First-principles data

We ran r2SCAN-L on Zr incorporated on the Ta sublattice in tetragonal HfTaN in P4/nmm (1 out of 8) and found that its electronic density of states near the Fermi level (within about 0.4 eV) is 0.465 states/eV per atom.
When a neutral La interstitial in monoclinic Ca2LaAl9 in C2/m (36-atom simulation cell) is calculated with GGA-PBEsol, the electronic density of states near the Fermi level (within about 0.4 eV) is 0.456 states/eV per atom.
When Bi incorporated on the Si sublattice (site 1 of 7) in orthorhombic ordered Sn0.3Si0.7 in Imm2 (1 out of 21) is calculated with r²SCAN, the electronic density of states near the Fermi level (within about 0.4 eV) is 0.147 states/eV per atom.
We ran r²SCAN on Re substituting for Nb in Nb3S4 in P63/m (1 in 12) and found that its electronic density of states near the Fermi level (within about 0.4 eV) is 0.284 states/eV per atom.
We ran r²SCAN on a neutral B interstitial defect in hexagonal PdAu3Cu2In3 in P-62m (27-atom simulation cell) and found that its electronic density of states near the Fermi level (within about 0.4 eV) is 0.271 states/eV per atom.
When monoclinic Mg2PtAg2Pd in Pm is calculated with r²SCAN, the electronic density of states near the Fermi level (within about 0.4 eV) is 0.290 states/eV per atom and the ΔH_mix relative to Mg2PtPd3 (Cmmm) and Mg2PtAg3 (Cmmm) is -18.98 meV/atom.
When N substituting for B (site 2 of 2) in beta-MoB2 in R-3m (1 in 16) is calculated with OFR2, the electronic density of states near the Fermi level (within about 0.4 eV) is 0.354 states/eV per atom.
When the neutral N vacancy (site 3 of 5) in monoclinic Hf8CN7 in P2/m (32-atom simulation cell) is calculated with HSE06, the electronic density of states near the Fermi level (within about 0.4 eV) is 0.205 states/eV per atom.
When tetragonal Nb3Si2 in P4/mbm is calculated with rMS-RPBEl, the electronic density of states near the Fermi level (within about 0.4 eV) is 0.569 states/eV per atom.
We ran PBEsol+D3(BJ) on neutral Pd on the U site in hexagonal UPd2Al3 in P6/mmm (36-atom simulation cell) (remark: not the ground state) and found that its electronic density of states near the Fermi level (within about 0.4 eV) is 1.175 states/eV per atom, its spin polarisation in the vicinity of the Fermi level is 57.76 %, its total spin moment m_s of the cell is 10.54 μB and its maximum site-projected spin moment is 1.936 μB.
We ran LDA on Pd incorporated on the Pt sublattice in cubic RhPt3 in Pm-3m (x_Pd = 16.7%) and found that its electronic density of states near the Fermi level (within about 0.4 eV) is 1.545 states/eV per atom.
When the neutral N vacancy in hexagonal TaMo2CN2 in P-6m2 (24-atom simulation cell) is calculated with GGA-PBEsol, the electronic density of states near the Fermi level (within about 0.4 eV) is 0.355 states/eV per atom.
We ran HISS on Sb substituting for P (next to 2 Sc and 4 Zr) in ScZrP2 in P4/mmm (1 in 16) and found that its electronic density of states near the Fermi level (within about 0.4 eV) is 0.246 states/eV per atom.
We ran r²SCAN on the neutral Cu vacancy (next to 6 Al and 6 Cu) in rhombohedral Pt2Cu3Al2 in R3m (28-atom simulation cell) and found that its electronic density of states near the Fermi level (within about 0.4 eV) is 0.416 states/eV per atom.
We ran HSE06 on Sn incorporated on the Bi sublattice in trigonal Zr6FeBi2 in P31m (1 out of 6) (remark: doubtful: the cells may differ in a second way, such as a distortion that only some of them made, so their differences needn't come from the stated change) and found that its electronic density of states near the Fermi level (within about 0.4 eV) is 0.575 states/eV per atom.
We ran r2SCAN+SOC on Y substituting for Sc (12-fold site) in Sc6ZnTe2 in P-62m (1 in 18) and found that its electronic density of states near the Fermi level (within about 0.4 eV) is 1.038 states/eV per atom.